| Crystal | Symmetry | Case | Method | CBM depth below vacuum [eV] |
|---|---|---|---|---|
| AlTaO4 | - | film, in (001) orientation,, with a thickness of about 10 Å | DFT (LDA) | 4.22 |
| NaSbO2 | C2/c | (001) slab, slab thickness = 10.9 Å | DFT (LDA) | 3.35 |